We ran r²SCAN on PtCoP4 in P21/c, monoclinic and found that its density is 7.26 g/cm³, its energy above competing phases is 115 meV/atom, its cohesive energy is 4.53 eV/atom and its states at Fermi level is 0.40 per eV per atom. When Ti2O2N in C2/m is calculated with GGA-PBEsol, the density is 4.51 g/cm³, the energy above competing phases is 38 meV/atom and the states at Fermi level is 0.28 per eV per atom. We ran r²SCAN on Ta2Zr6Hf2O21 in Ima2, orthorhombic and found that its density is 7.85 g/cm³, its energy above competing phases is 13 meV/atom and its cohesive energy is 7.54 eV/atom. When hR24-tungsten triboride is calculated with r²SCAN, the density is 9.82 g/cm³, the energy above competing phases is -23 meV/atom, the cohesive energy is 6.95 eV/atom and the states at Fermi level is 0.09 per eV per atom. We ran r²SCAN on RuCu3O6 in R-3, rhombohedral and found that its density is 6.40 g/cm³, its energy above competing phases is 79 meV/atom, its cohesive energy is 4.26 eV/atom and its states at Fermi level is 0.29 per eV per atom. We ran r²SCAN on Cr2VGe in Fm-3m, cubic and found that its density is 7.27 g/cm³, its cohesive energy is 4.06 eV/atom and its states at Fermi level is 0.107 per eV per atom. We ran r2SCAN+rVV10 on Bi2Pd in P4/mmm, tetragonal and found that its density is 11.07 g/cm³, its cohesive energy is 3.30 eV/atom and its states at Fermi level is 0.576 per eV per atom. Experiment gives Bi2Pd (α, C2/m) a density of 11.65 g/cm³ (X-ray density). When Al3Os2TcGe2 in P4/mmm, tetragonal is calculated with r²SCAN, the density is 10.53 g/cm³, the energy above competing phases is 2 meV/atom, the cohesive energy is 5.56 eV/atom and the states at Fermi level is 0.10 per eV per atom.